First-principles data

Calculations on a sheet of GaSe (two layers, turned 180°, Se over a deeper Se) with HSE06+D3 yield an electron affinity of 3.6 eV.